an adlayer of atomic N on Co/Si-terminated CoSi2(110), 1.21 nm² cell by optB88-vdW//rev-vdW-DF2 (remark: not checked against measurements; lies above a mixture of thinner and denser layers in rev-vdW-DF2) → adsorbate formation energy averaged over the layer, 2.5 nm⁻², with the chemical potential set by N2(g) -0.47 eV
clean W(110), bis(tert-butylimido)bis(dimethylamido)molybdenum adsorbed on a full inhibitor layer of butylphosphonic acid (bound by BuPO3H2 → PC4H10O3* + ½ H2; 5.4 per nm²), 1.48 nm² cell, gas at 10 Pa by transition-state theory on rev-vdW-DF2//r²SCAN+rVV10 (remark: not checked against measurements; the reference layer relaxed to a lower form; with estimated vibrations) → log10 of the equilibrium fractional coverage by the intact molecule at 250 °C, ignoring reactions -10.7
gaseous GeH3(OH), name: hydroxygermane by ωB97M-V without VV10//ωB97X-D3(BJ) (remark: not checked against measurements) → average static electronic dipole polarizability 5.52 Å3
CH3CHO adsorbed on Mo(110) by detailed balance with unit sticking on RPBE//rev-vdW-DF2 (remark: the same calculation in rev-vdW-DF2 missed its lab check on binding energies) → desorption rate constant at 200 °C, log10(k/s⁻¹) 6.1, desorption rate constant at 300 °C, log10(k/s⁻¹) 8.1, desorption rate constant at 400 °C, log10(k/s⁻¹) 9.5
InGaZnO4 (indium gallium zinc oxide) in P2/m, V_O defect, with its cations ordered, on the O site with 3 In + 1 Zn neighbours at a mean 2.12 Å, net spin 1 μB at charge +1 and 0 μB at charge 0, in a metastable form at charge 0 by DD-r²SCAN (remark: one charge is never the lowest (negative U); such values missed their lab check) → vertical transition energy for radiative electron capture, initial charge state +1 0.05 eV, Franck-Condon photoionization energy for electron release from charge 0 2.23 eV, vertical luminescence energy for valence-band hole capture, initial defect charge 0 1.85 eV, optical ionization energy (vertical) for hole detrapping from charge +1 4.03 eV
polar orthorhombic (Pca21) Hf0.5Zr0.5O2 with Ti on 6.25% of the cation sites, (001) film at -1% biaxial strain, one quasi-random Hf15Zr15Ti2O64 cell, uniform polarization reversal through the tetragonal structure by r²SCAN+rVV10 (remark: not checked against measurements) → polarization switching barrier 67.1 meV per formula unit, ΔE(reversed − initial), same dopant site occupancy 2.6 meV per formula unit, P_s = ΔP/2 along the c axis 57.7 μC/cm²
amorphous RuO2 film on Ru(0001) bearing 3.8 OH/nm² (model of the native oxide on Ru), reaction H2 → H* + H*, 1.57 nm² cell, gas at 10 Pa by transition-state theory on optB88-vdW//r²SCAN+rVV10 (remark: r2SCAN+rVV10 missed its lab check on barriers; its electronic state is in doubt; one patch of a glass that a learned potential made; with estimated vibrations) → base-10 logarithm of the unimolecular rate constant from the adsorbed state in s⁻¹ at 250 °C 12.7
a-InGaZnO (In:Ga:Zn = 2:1:1), O atom (bonded to 2 In and 1 Ga; 2.83 Å from the defect) at an O vacancy holding one H (charge -1; as H on metal; the missing O was bonded to 1 In and 2 Ga; nearest metals Ga at 1.9 Å, In at 2.0 Å, Ga at 2.7 Å, Zn at 3.1 Å and Zn at 3.3 Å) by DFT (r2SCAN) (remark: not checked against measurements; a learned potential made the glass; it may ionize in a larger cell; metals trap two of the electrons, and in HSE06 such forms are almost never as stable as charge +1; without the cell's charged background, about 0.2 eV higher per unit of positive charge; with the core hole its sign may differ) → initial-state contribution to the O 1s binding energy shift from the average over O atoms in the defect-free film 0.23 eV, O 1s BE shift (initial state only, same atom, defective minus pristine) -0.08 eV